## tetragonal Rh6CoNiAl8 (space group No. 139), +3% (001) biaxial strain
MN12-L results
DOS within ~0.4 eV of E_F: 0.356 states/eV per atom